tetragonal Au3LaSi (space group I4mm) by r2SCAN => enthalpy of formation -0.68 eV/atom
monoclinic Sc6Ge2P3Se (space group C2/m) by r2SCAN => enthalpy of formation -1.43 eV/atom
trigonal VNbCTe2 (space group P3m1) by r²SCAN+rVV10 => enthalpy of formation -0.51 eV/atom
tetragonal Pu2PdN2 (space group I4/mmm) by r2SCAN => enthalpy of formation -1.27 eV/atom
K2MgSnSe4 (space group I-42m) by r²SCAN+rVV10 => enthalpy of formation -1.18 eV/atom
monoclinic AlGaPtSc (space group C2/m) by r2SCAN => enthalpy of formation -1.01 eV/atom
orthorhombic CoNa2GeO4 (space group Pmn21) by r²SCAN+U => enthalpy of formation -1.81 eV/atom
In5Ga2Sn5 (space group C2/m) by r2SCAN => enthalpy of formation 0.13 eV/atom
rhombohedral Ga2CaSb2O7 (space group R32) by r2SCAN => enthalpy of formation -1.99 eV/atom
V2W5Cr (space group Pbam) by r2SCAN => enthalpy of formation -0.01 eV/atom
tetragonal Pt2RhMo (space group I-4m2) by r2SCAN => enthalpy of formation -0.28 eV/atom
rhombohedral ScZn3K2F12 (space group R-3m) by r2SCAN => enthalpy of formation -2.93 eV/atom
tetragonal In2Ni4N (space group I4/mmm) by r2SCAN => enthalpy of formation -0.06 eV/atom
orthorhombic Ni4MgPrH4 (space group Pmn21) by r2SCAN => enthalpy of formation -0.28 eV/atom
monoclinic Sr2GeTe4 (space group P21/m) by r²SCAN+rVV10 => enthalpy of formation -1.11 eV/atom
trigonal NpTlLiCl6 (space group P-31c) by r²SCAN+U => enthalpy of formation -1.91 eV/atom